Simulation summary

Q: What does SevenNet-0+D3(BJ) (machine-learned potential) give for a neutral zinc vacancy defect (site 2 of 4) in MgCdZn4O6 (space group P3m1, No. 156) (36-atom supercell, referenced to the pure elements)?
A: The formation energy is 5.30 eV.

Q: What does GGA-PBE give for the (11-20) surface of BAlSb2 (space group R3m) (6.1 Å film)?
A: The surface energy is 0.35 J/m2.

Task: estimate the LDA result for CoFe(11-20) surface (space group P-6m2, No. 187) (6.1 Å thin film) (remark: doubtful).
Answer: density of states within about 0.2 eV of the Fermi level 2.580 states/eV per atom

Task: estimate the GGA-PBEsol result for YSc3InN5 (space group Imm2).
Answer: lowest optical phonon at the zone centre (negative if imaginary) 101.1 cm⁻¹

Q: What does r²SCAN give for RuNi2Si6(001) surface (space group Immm, No. 71) (11.7 Å thin film) (remark: doubtful: it includes the strain energy of another functional's geometry)?
A: The surface energy is 1.83 J/m2.

Task: estimate the GGA-PBE result for Si3Ge2Sn(11-20) surface (space group P3m1, No. 156) (4.1 Å layer with hydrogen surface passivation).
Answer: calculated band gap 2.03 eV

Task: estimate the optB88-vdW result for the (010) surface of Nb2AsP (space group Imm2) (6.9 Å film).
Answer: work function 4.85 eV

Task: estimate the PBE+D3(BJ) result for a sheet of alpha-AgF2 (space group Pbca, No. 61) (2 layers thick).
Answer: mean distance to the nearest neighbour 2.084 Å, height between the outermost atoms 4.540 Å and mean spacing of the layers 3.062 Å